Computed values

Lu2Ba2O5 (space group Pbam, No. 55) | DD-r2SCANH with spin-orbit coupling | calculated bandgap: 5.3 eV
orthorhombic barium disilicide | DD-RSH-CAM with spin-orbit coupling | calculated bandgap: 1.3 eV [lab value: band gap 1.3 eV (orthorhombic BaSi2 type, 300 K, indirect)]